Simulation summary

LiBeBN2 (P3m1) by DFT-HSE06 → computed min. direct gap 7.27 eV